Computed values

CsBa2AsCl2 in #187, +2.25% [11-20] uniaxial strain; vdW-DF-C09; frequency of the lowest Γ-point optical mode (negative values denote imaginary frequencies): 38.93 cm⁻¹
Sc3In2N5 in I4/mmm, -1% biaxial strain in the (001) plane; PBEsol; frequency of the lowest Γ-point optical mode (negative values denote imaginary frequencies): 102.7 cm⁻¹
CdBeSSe in #25; PET-MAD-S 1.6 (machine-learned potential); frequency of the lowest Γ-point optical mode (negative values denote imaginary frequencies): 86.31 cm⁻¹
KLaTi2O6 in Fm-3m; MACE-MPA-0 (machine-learned potential); frequency of the lowest Γ-point optical mode (negative values denote imaginary frequencies): -159.2 cm⁻¹
NaZn2Ge2 in #139, -2% [001] uniaxial strain; PBEsol; frequency of the lowest Γ-point optical mode (negative values denote imaginary frequencies): 43.86 cm⁻¹
Cu3NiAl4 in R3; PET-OMat-S (machine-learned potential); frequency of the lowest Γ-point optical mode (negative values denote imaginary frequencies): 99.74 cm⁻¹
Al3AgSn in #8; PBE; frequency of the lowest Γ-point optical mode (negative values denote imaginary frequencies): 17.29 cm⁻¹
SnSi2Ge3 in #44, +0.5% [001] uniaxial strain; r2SCAN; frequency of the lowest Γ-point optical mode (negative values denote imaginary frequencies): 73.56 cm⁻¹
SnSi4Ge5 in Cm; PET-OMat-S (machine-learned potential); frequency of the lowest Γ-point optical mode (negative values denote imaginary frequencies): 54.48 cm⁻¹
HfScB2 in #26; PET-MAD-S 1.6 (machine-learned potential); frequency of the lowest Γ-point optical mode (negative values denote imaginary frequencies): 112.4 cm⁻¹
cubic barium zirconium oxide, uniaxially strained by +1.6% along [111], zero transverse strain; LDA; frequency of the lowest Γ-point optical mode (negative values denote imaginary frequencies): 88.77 cm⁻¹; mean high-frequency relative permittivity: 4.932; vs experimental value: unstrained BaZrO3 (Pm-3m): electronic permittivity = 4
PtZnAl in F-43m; PBE; frequency of the lowest Γ-point optical mode (negative values denote imaginary frequencies): 167.8 cm⁻¹
NaAgO in F-43m; PBEsol (remark: doubtful); frequency of the lowest Γ-point optical mode (negative values denote imaginary frequencies): 122.5 cm⁻¹
GaAlAs2 in #156, (0001) in-plane biaxial strain of -1%; PBEsol; frequency of the lowest Γ-point optical mode (negative values denote imaginary frequencies): 59.06 cm⁻¹
Mg3Zr2O7 in I4/mmm; rigid-ion Morse (force field); frequency of the lowest Γ-point optical mode (negative values denote imaginary frequencies): -194.2 cm⁻¹
Pt3CuAl4 in R3; EAM (force field); frequency of the lowest Γ-point optical mode (negative values denote imaginary frequencies): 50.13 cm⁻¹
AuCuSn2 in P-3m1; revPBE+D3(BJ); frequency of the lowest Γ-point optical mode (negative values denote imaginary frequencies): 90.03 cm⁻¹
GaInN2 in P-4m2, at 1.5 GPa; MACE-MPA-0 (machine-learned potential); frequency of the lowest Γ-point optical mode (negative values denote imaginary frequencies): 130.7 cm⁻¹
bismuth orthoarsenate in #82; MACE-MPA-0 (machine-learned potential); frequency of the lowest Γ-point optical mode (negative values denote imaginary frequencies): 42.84 cm⁻¹
InScO3 in #194; PBEsol; frequency of the lowest Γ-point optical mode (negative values denote imaginary frequencies): 69.31 cm⁻¹
RuMoN2 in #164; revPBE; frequency of the lowest Γ-point optical mode (negative values denote imaginary frequencies): -126.0 cm⁻¹
PbSrHfZrO6 in #216; PBEsol; frequency of the lowest Γ-point optical mode (negative values denote imaginary frequencies): -176.8 cm⁻¹
willemite-II Si3N4 in I-43d; PBE; frequency of the lowest Γ-point optical mode (negative values denote imaginary frequencies): 277.1 cm⁻¹; mean high-frequency relative permittivity: 4.692; vs experimental value: Si3N4 (amorphous): electronic permittivity = 3.8
CdZnSe2 in #160; PBEsol; frequency of the lowest Γ-point optical mode (negative values denote imaginary frequencies): 40.74 cm⁻¹